InGaZnO4 in the amorphous state, O vacancy holding one H (charge 0; as H on metal; the missing O was bonded to 1 Ga and 2 Zn; nearest metals Zn at 1.9 Å, Ga at 1.9 Å, Zn at 2.2 Å, Ga at 2.8 Å and Zn at 2.9 Å); r²SCAN (remark: not checked against measurements; a learned potential made the glass; the structure isn't a minimum in HSE06; this form is never the stable one in HSE06); RMS field spread σB of the whole In, Ga and H EPR hyperfine pattern about its center of gravity: 36.0 mT; square root of the second central moment of the full EPR spectrum due to In, Ga and H hyperfine interactions without the nucleus contributing most: 9.3 mT; participation ratio P of the spin distribution (~170-atom cell, whole cell = 1): 0.047